Computed values

Task: estimate the r2SCAN ΔSCF on r2SCAN+rVV10 geometries result for a surface Al atom (bonded to 5 O; 1.7 Å below the adsorbate-free surface's top heavy atom) beside the adsorbed product of the step WF5* → WF4* + F* (earlier: WF6 dissociates at its bond to F) on bare α-Al2O3(0001) (coverage 0.73 per nm²) (remark: its lab check passed, but had no case like this; the product may have lower forms).
Answer: core-level Al 2p3/2 binding-energy shift (relative to the substrate's own line) 0.85 eV, initial-state part of the Al 2p3/2 shift (relative to the substrate's own line) 0.74 eV and final-state (screening) part of the Al 2p3/2 shift (relative to the substrate's own line) 0.11 eV

Q: What does r2SCAN+rVV10 give for a Cl atom (bonded to B, and to Hf of the surface; Cl-B 1.87 Å, Cl-surface Hf 3.00 Å) of intact adsorbed BCl3 on amorphous HfO₂ surface with F at an areal density of 6.7 atoms/nm² (adsorption density 0.84 nm⁻²) (remark: one small patch, and a learned potential made the glass; the surface is metastable, as it has a lower form)?
A: The height above the adsorbate-free surface's top heavy atom is -0.9 Å.

Task: estimate the r2SCAN+rVV10 result for a wurtzite GaN (0001) slab model (space group P63mc, 6 cation layers, no substrate) (2×2 slab model with a 35 Å² cross section, F⁻/H⁺ added to the positive/negative side, 2 per side) (remark: not checked against measurements).
Answer: mean cation Bader charge in cation layer 1 (counted from the polarization's positive face) 1.67 e, mean cation Bader charge in cation layer 2 (counted from the polarization's positive face) 1.61 e, mean cation Bader charge in cation layer 3 (counted from the polarization's positive face) 1.63 e, mean cation Bader charge in cation layer 4 (counted from the polarization's positive face) 1.63 e, mean cation Bader charge in cation layer 5 (counted from the polarization's positive face) 1.63 e and mean cation Bader charge in cation layer 6 (counted from the polarization's positive face) 1.64 e

Q: What does PBEsol give for the band of the bend of OH bonded to Si (mixed with the Si-O stretch of OH bonded to Si; motion of the slab's own bonds; 2 modes per cell) at the reacting site after the step O-Mo(NMe2)3* → O-MoH(NMe2)2* + MeN=CH2 (earlier: Mo(NMe2)4 binds at O-H and loses NMe2 as HNMe2) on Q³ α-cristobalite SiO₂(101) surface (4.9 SiOH nm⁻²) (simulation cell of 1.6 nm²) (remark: such values missed their lab check in r2SCAN+rVV10; the product may have lower forms)?
A: The harmonic wavenumber (intensity-weighted mean) is 991 cm-1.

Q: What does transition-state theory with Eckart tunneling on r2SCAN-D4//ωB97X-D3(BJ) give for the gas-phase ligand exchange YCl3 + SiH2Cl2 → YHCl2 + SiHCl3 (remark: not checked against measurements; in ωB97M-V at 300 °C it's limited by the products' separation, so only an upper bound)?
A: The log10 of the rate constant in cm³ molecule⁻¹ s⁻¹ (100 °C, high-pressure limit) is -28.8, the log10 of the rate constant in cm³ molecule⁻¹ s⁻¹ (200 °C, high-pressure limit) is -24.5, the log10 of the rate constant in cm³ molecule⁻¹ s⁻¹ (300 °C, high-pressure limit) is -21.7 and the log10 of the rate constant in cm³ molecule⁻¹ s⁻¹ (400 °C, high-pressure limit) is -19.7.

Q: What does harmonic transition-state theory on rev-vdW-DF2 give for the reaction SiH2Cl2* → SiHCl2* + H* on Si-terminated CoSi2(111) precovered with 2.7 Me-amd per nm² (1.49 nm² cell, Me-amd: N,N'-dimethylacetamidinate) (remark: this method missed its lab check on clean surfaces' barriers; the layer has a lower arrangement that the search missed)?
A: The log10 of the forward rate constant in s⁻¹ (200 °C) is 11.1, the log10 of the forward rate constant in s⁻¹ (300 °C) is 11.2 and the log10 of the forward rate constant in s⁻¹ (400 °C) is 11.4.

Q: What does LDA give for P42/nmc tetragonal ZrO₂:(La,F), La on 6.25% of cation sites, F on 3.12% of anion sites (0 GPa, Zr₃₀La₂O₆₂F₂ quasirandom supercell, single configuration) (remark: the same calculation in r2SCAN+rVV10 missed its lab check)?
A: The energy relative to the polar Pca21 phase is 0.8 meV per formula unit.

Task: estimate the r2SCAN+rVV10 result for monolayer H-MoTe2 on a polar monolayer of α-In2Se3 (2×2 on √3×√3 cells, rotated by 30°, the polar layer strained to fit, the polar layer's dipole towards H-MoTe2, which lies on its fourfold side) (remark: not checked against measurements).
Answer: electrostatic potential step (vacuum above minus below) 1.372 V